formula & system & functional & remark & O 1s final-state shift vs. the substrate line [eV] \\
\hline
hydroxylated wurtzite ZnO(0001) surface with 5.6 OH per nm² in bridge sites & surface O atom (bonded to H and Zn, and to Si of the adsorbate; 0.6 Å above the adsorbate-free surface's top heavy atom) beside intact adsorbed trisilylamine, coverage 0.92 per nm² & r2SCAN ΔSCF on r2SCAN+rVV10 geometries & its lab check passed, but had no case like this; the slab has an unscreened polarization field; at best metastable, as a reacted form is lower; a bond of the surface opens & 1.21 \\